Simulation summary

the reaction Al(MeCp)(CH3)2* → Al(MeCp)(CH3)* + CH3* on Al-terminated D023-ZrAl3(110) was studied in rev-vdW-DF2 (remark: this method missed its lab check; no saddle was found on the path), where its energy of the proposed path's top above the adsorbed reactant equals 0.00 eV and its energy of the proposed path's top relative to the gas-phase reactant equals -1.58 eV.
Al(C₂H₅)₃* → Al(C₂H₅)₂* + C₂H₅* on the Al/Cu-terminated θ-CuAl₂(101) surface was studied in RPBE//rev-vdW-DF2 (remark: it probably has a faster way to split; no saddle, as the path falls straight to the products), where its energy of the proposed path's top above the adsorbed reactant equals 0.05 eV and its energy of the proposed path's top relative to the gas-phase reactant equals 0.13 eV.
Al(CH₃)₂Cl* dissociation into Al(CH₃)₂* and Cl* on Al-terminated Al₃Ta(110) with 17.9 preadsorbed Ta atoms per nm² (slab area 1.4 × 10⁻¹⁴ cm² per cell) was studied in rev-vdW-DF2 (remark: this method missed its lab check on clean surfaces' barriers; a bond is so stretched that an adsorbate may be little more than its pieces; an adsorbed state may be short-lived; it may split as it lands; no saddle was found on the path), where its energy of the proposed path's top above the adsorbed reactant equals 0.24 eV.